Calculated properties

Formula	Symmetry	System	Functional	Remark	Result
hydroxylated β-Ga2O3(010), with 5.8 terminal OH and 5.8 bridging OH per nm²	-	surface O atom (bonded to H and Ga, and to Zr of the adsorbate; 0.2 Å below the adsorbate-free surface's top heavy atom; one of 2 alike) beside the adsorbed product of the step O-H* + ZrCl4 → O-ZrCl3* + HCl, coverage 0.73 per nm²	r2SCAN on r2SCAN+rVV10 geometries	the product may have lower forms	ground-state Bader charge of O -1.27 e; Bader charge on O in the core-hole state, including the charge of the hole -0.86 e
a shorted capacitor of polar (Pca21) Hf0.5Zr0.5O2 (001) between Si-ended CoSi2(001) electrodes	-	8 cation planes thick, ordered alloy, fluorite-type CoSi2 strained to fit the film, abrupt single-domain model, polarization counted from cubic fluorite, with 1/2 O removed for each outermost cation at its top interface	r2SCAN+rVV10	not checked against measurements; the electrode is strained by up to 5.1%; such voltages were far off in lab checks, mostly with the wrong sign	built-in bias from the top-minus-bottom electron barrier difference at zero electric displacement -0.01 V
initially clean GaAs(110) with 1.5 Cl atoms added per nm²	-	recoil ejection of AsCl from the surface, T = 0 K, supercell area 1.35 nm², one trajectory following a 6.19 eV outward normal recoil of the whole AsCl species, with its As atom 1.99 Å deeper than the topmost atom and 3 As–Ga bonds to the surface	r2SCAN molecular dynamics	-	PE gain (t = 16.25 fs) 0.63 eV; PE gain (t = 33.61 fs) 1.74 eV; PE gain (t = 52.86 fs) 2.69 eV; PE gain (t = 76.21 fs) 3.48 eV; PE gain (t = 107.47 fs) 4.16 eV; PE gain (t = 147.66 fs) 4.42 eV
F_i defect in amorphous In-Ga-Zn oxide, cation ratio In:Ga:Zn = 2:1:3	-	mean value over the sites	HSE06 (relaxed in HSE06) + transition-state theory with r2SCAN prefactors	a learned potential made the glass; not checked against measurements; a lower hop is often missed; one hop doesn't show how mobile it is	log10 of the lowest-barrier F jump rate, s⁻¹, charge state -1, T = 100 °C 0.3; log10 of the lowest-barrier F jump rate, s⁻¹, charge state -1, T = 250 °C 3.9; log10 of the lowest-barrier F jump rate, s⁻¹, charge state -1, T = 400 °C 5.9
α-cristobalite SiO2(101) with 4.9 single silanols per nm²	-	band of the Hf-O stretch of O bonded to C and Hf (mixed with the skeletal bend at O bonded to C and Hf; rock of CH3 bonded to C; the higher in wavenumber of 2 such; one mode per cell) at the reacting site after the step O-H* + Hf(OEt)4 → O-Hf(OEt)3* + EtOH, 1.6 nm² cell	GGA-PBEsol	not checked against measurements; the product may have lower forms	IIR per cell (E ⊥ surface) 7.4 km/mol
A-lanthanum(III) oxide	-	N substitutional on O adjacent to H at an interstitial site (N_O–H_i), charge +1, spin 1/2, on the O site with 6 La at a mean 2.73 Å, about C1 symmetry, nucleus: La with 6 O at 2.30 to 2.78 Å and 1 N at 2.78 Å, 2.78 Å from the atom with the most spin	HSE06 hybrid DFT	this charge is never the stable one; the isotropic part lacks core polarization	¹³⁹La A-tensor principal component (smallest in magnitude) -4.98 MHz; intermediate-magnitude principal value of the HFC tensor A(¹³⁹La) -5.47 MHz; largest-magnitude principal value of the HFC tensor A(¹³⁹La) 54.0 MHz
gas-phase conversion of RuO(NH2)F3 to RuO(NH2)2F2 via protonolysis by NH3 with release of HF	-	-	PW6B95-D3(BJ)//ωB97X-D3(BJ)	the same calculation in ωB97M-V missed its lab check on activation energies	enthalpy of activation at 298 K (singlet pathway, from separated reactants) -20.9 kJ/mol
m-hafnium dioxide	-	Lu substitutional on Hf adjacent to a Sn substitutional on Hf (LuHf–SnHf), charge +1, spin 1, about C1 symmetry, nucleus: O with 3 Hf at 2.05 to 2.21 Å, 2.58 Å from the atom with the most spin	DD-PBE0 on HSE06 geometries	-	¹⁷O A_iso -8.57 MHz; A_dip(¹⁷O) (A∥ = A_iso + 2A_dip) -8.88 MHz; ¹⁷O quadrupolar coupling constant CQ -2.32 MHz; ∫(ρ↑ − ρ↓) dV over the atom's Voronoi cell 0.104 electrons
a-In–Ga–Zn–O with cation ratio In:Ga:Zn = 1:1:4	-	H on metal at an O vacancy holding one H (charge +1)	LAK on r2SCAN geometries	such values missed their lab check, which had only other elements; a learned potential made the glass; some sites include a lasting rearrangement of the glass	²H quadrupole coupling constant magnitude C_Q averaged over the 3 sites where the ²H bonds to 3 Zn 0.039 MHz
a single W adatom on Ta(110) with Pt in a quarter of its top layer	-	-	r2SCAN+rVV10	the added element's arrangement is assumed	nearest-neighbour distance to Pt at the preferred adsorption site 2.49 Å; adsorption height at the most stable site, measured from the clean surface's topmost atom 1.35 Å; q_Bader at the most stable adsorption site -0.36 e; absolute value of the Hirshfeld-projected spin moment on the adatom, most stable site 0.00 μB
zinc blende ZnS with Cd on 16.7% of the cation sites	-	stress-free, one quasi-random Zn40Cd8S48 cell	GGA-PBEsol	not checked against measurements	energy relative to the wurtzite-type (B4) structure -4.5 meV per formula unit
amorphous In-Ga oxide (In:Ga = 2:1)	-	H atom (neighbours Ga at 1.61 Å (which has 3 O), Ga at 1.83 Å (4 O); nearest O at 2.50 and 2.50 Å) at an O vacancy holding two H (charge +2; as one H on metal and a hydroxyl; the missing O was bonded to 2 In and 2 Ga; nearest metals Ga at 1.8 Å, Ga at 1.9 Å, In at 2.7 Å, In at 3.2 Å and Ga at 3.5 Å)	HSE06 on r2SCAN geometries	such values missed their lab check, which had only other elements; a learned potential made the glass; includes a lasting rearrangement of the glass	quadrupolar coupling C_Q(²H) 0.081 MHz; quadrupole asymmetry parameter η 0.35
added oxygen atom in amorphous Ta39Al14N47	-	in one cell, at the most stable site, with nearby atoms Al 1.82, Ta 2.08, Ta 2.15, Ta 2.17 Å away, without zero-point energy	PBEsol on rescaled r2SCAN geometries	not checked against measurements; the glass itself settled at a site, which makes this unsure; a most stable site has a host atom moved to another place, and a lower one may have been missed; a learned potential made the glass	ΔE_sol per atom from triplet O2(g) at the lowest-energy site -4.53 eV
magnesia	#225	Cu substitutional on Mg (CuMg), in the q = -1 charge state	r2SCAN meta-GGA	-	6-atom average of the O net atomic charge (Bader) at 2.2 Å from the defect center -1.63 e; 9-atom average of the Mg net atomic charge (Bader) at 2.9 Å from the defect center 1.67 e; 2-atom average of the Mg net atomic charge (Bader) at 4.2 Å from the defect center 1.67 e
cubic yttrium(III) oxide	-	Cl substitutional on O (ClO), μ_tot(q = +1) = 0 μB, μ_tot(q = 0) = 1 μB	r2SCAN + one-dimensional multiphonon theory with HSE06 coupling	from an extrapolated curve; near or past the s-wave limit, so it only shows fast capture; such values missed their lab check badly, and real capture can be far faster	direct NMP electron capture cross section, 300 K, charge state +1 8.6e-14 cm²
BN	F-43m	C on B's site, charge -1, Cs symmetry, atom: the defect's C, with 3 N and 1 B as neighbours	HSE06 at r2SCAN's lattice	-	ωE (stiffest axis, all other atoms clamped) 1049 cm^-1
(2×1)-reconstructed diamond(100) surface, each dimer carbon bonded to a single H	-	etch step (*C)2(*CH)CH + H2O(g) → (*C)(*CH)CH(OH) + *CH (H2O breaking the C-C back bond), 1.01 nm² supercell	r2SCAN+rVV10	its k-points omit Γ, so the gap may be too wide	E_HOMO (slab, before reaction, vs. vacuum) -4.66 eV; energy of the lowest unoccupied state of the initial slab, referenced to vacuum -0.30 eV
CuAu-ordered GaAlAs2	P-4m2	Ni on Al's site, an ordered alloy	r2SCAN meta-GGA	-	Bader charge of the Ni atom in charge state 0 0.38 e; Bader charge of the Ni atom in charge state -1 0.37 e; Bader charge of the Ni atom in charge state -2 0.20 e
gaseous Sc(Me-amd)3	-	Me-amd: N,N'-dimethylacetamidinate	ωB97X-D3(BJ)	-	dipole moment μ 1.21 D
bare GaN(10-10)	-	C atom (bonded to 3 F and C; one of 2 alike) of intact adsorbed hexafluoroacetylacetone (enol), coverage 1.01 per nm²	PBEsol ΔSCF on r2SCAN+rVV10 geometries	its lab check passed, but had no case like this; at best metastable, as a reacted form is lower; less sure, as electrons probably drifted into a level that the hole pulls down	C 1s core ionization energy (relative to the vacuum level of the surface with no adsorbate, calibrated using one experimental peak) 296.71 eV
baddeleyite (zirconium oxide)	-	Y substitutional on Zr adjacent to an Y substitutional on Zr (YZr–YZr), most stable geometry for each charge state	r2SCAN meta-GGA	the pair may not be bound; not checked against measurements	trace of the relaxation volume tensor for q = -2, EF at the VBM 15.0 Å^3; relaxation volume of the defect with charge -2, electron chemical potential at the CBM 14.7 Å^3; biaxial strain coefficient of the formation energy ((001) plane, tensile strain positive) in charge state -2, Fermi energy at the valence-band maximum -276 meV/%; first derivative of the defect formation energy with respect to tensile strain, [100] uniaxial stress, q = -2, Fermi level pinned at the top of the valence band -143 meV/%
gaseous Co(CO)2(NO)(SMe2)	-	name: dicarbonyl(dimethyl sulfide)(nitrosyl)cobalt	r2SCAN-D4//ωB97X-D3(BJ)	not checked against measurements; the double hybrid and the other functionals disagree	vertical ionisation energy (VIE) 7.55 eV
first TS in the Sc-N bond-breaking reaction of HF2⁻(aq) with the ScN model cluster Sc(OH)F(H2O)-NHSc(OH)2(H2O)	-	3 further explicit waters, etchant at 1 mol/L, a path on which the metal first binds the new group; at this point: Sc-F forms	ωB97M-V/SMD//B3LYP-D4	-	Wiberg bond order (WBO) of the scandium–nitrogen bond to the leaving group 0.47; IAO partial charge of the central Sc 1.46 e; intrinsic atomic orbital (IAO) charge of the departing nitrogen -1.02 e; Wiberg bond order (WBO) of the forming scandium–fluorine bond 0.11
first intermediate in the cleavage of the Ge–O bond of the GeO2 cluster model Ge(OH)3-OGe(OH)3 by H3PO4 in aqueous solution	-	4 further explicit waters, etchant at 1 mol/L, associative path; at this point: adduct	ωB97M-V/SMD//B3LYP-D4	-	Wiberg bond order (WBO) of the germanium–oxygen bond to the leaving group 0.66; IAO partial charge of the central Ge 1.74 e; intrinsic atomic orbital (IAO) charge of the departing oxygen -0.91 e
aqueous Sn(OH)2F-OSn(OH)3 + HF2⁻ reaction (Sn–O cleavage, SnO2 cluster model)	-	3 additional explicit waters, etchant concentration 1 mol/L, via initial coordination of the entering group to the metal	PBE0-D3(BJ)/SMD//B3LYP-D4	this method missed its lab check; the metal has fewer neighbors than in many solids, so may react far more easily than its film; the metal may hold too few waters; ωB97M-V's barriers on metals are below measured ones; forms with a further bridge, which can be much lower, were left out	Gibbs energy of activation at 25 °C taken as the largest increase from the reactants or any preceding minimum 85.0 kJ/mol; log10 of the reaction rate per bond in 1/s from the Eyring equation at 25 °C with 1 M etchant -2.1
antipolar orthorhombic (Pbca) Hf0.5Zr0.5O2 with La on 6.25% of cation sites, compensating vacancies on 1.56% and uncompensated vacancies on 3.12% of O sites	-	fully relaxed, single Hf15Zr15La2O61 SQS	r2SCAN+rVV10	-	ECN of O 3.3; mean bond length of oxygen atoms 2.141 Å
Al vacancy near the SiO2/polar-Al0.25Ga0.75N interfaces	-	1.4-Å depth in Al0.25Ga0.75N relative to interface 2, (000-1) (N-polar) Al0.25Ga0.75N face adjoining SiO2, bonded to 4 N atoms	HISS	one site in one model; shallow levels aren't counted; the defect moves or rebonds away from this site; includes a wider rearrangement of the stack	stable charge state at the VBM of Al0.25Ga0.75N 4 e; stable charge state at the CBM of Al0.25Ga0.75N -3 e
a-In–Ga–Zn–O with cation ratio In:Ga:Zn = 3:2:1	-	Ga atom (bonded to 5 O; 2.49 Å from the defect) at an O vacancy holding two H (charge +2; as one H on metal and a hydroxyl; the missing O was bonded to 2 In and 2 Ga; nearest metals Ga at 1.7 Å, In at 2.3 Å, In at 2.4 Å, Ga at 2.6 Å and In at 3.5 Å)	r2SCAN meta-GGA	not checked against measurements; a learned potential made the glass; without the cell's charged background, about 0.2 eV higher per unit of positive charge; with the core hole its sign may differ	Ga 1s BE shift (initial state only) vs. mean Ga BE of the defect-free film -0.02 eV; Ga 1s BE shift (initial state only, same atom, defective minus pristine) 0.41 eV
Ti diffusing along the Σ11 (113)[1-10] STGB of fcc Ir	-	-	RPBE	the same calculation in r2SCAN missed its lab check	energy of substitutional Ti above the most favourable Ti configuration there 0.00 eV; energy difference between the substitutional Ti–vacancy pair on Ir sites and the most stable state of Ti there 1.19 eV
BiSbTe3	#10	Re substitutional on Bi (ReBi), alloy with an ordered atomic arrangement	HSE06 hybrid DFT	-	shortest Re–Te separation, defect charge +1 2.74 Å; Δr(Re) from the lattice site, q = +1 0.29 Å; shortest Re–Te separation, defect charge 0 2.70 Å; Δr(Re) from the lattice site, q = 0 0.27 Å
H2O2/F⁻ oxidation of the Si-Si bond in the silicon cluster model SiH2(OH)-SiH3, in water	-	stepwise oxidation mechanism, with 3 additional explicit waters, etchant as a preformed complex at 1 M	B3LYP-D4/C-PCM	this method missed its lab check	G(top) − G(bottom) at 25 °C for the two points that set the ωB97M-V barrier 55.4 kJ/mol
wurtzite zinc(II) oxide	-	In substitutional on Zn adjacent to a N substitutional on O (InZn–NO), charge +1, spin 1/2, about C1 symmetry, nucleus: O with 4 Zn at 1.97 to 1.99 Å, 3.12 Å from the atom with the most spin	r2SCAN on HSE06 geometries	-	¹⁷O quadrupolar coupling constant CQ -0.67 MHz; ∫(ρ↑ − ρ↓) dV over the atom's Voronoi cell 0.053 electrons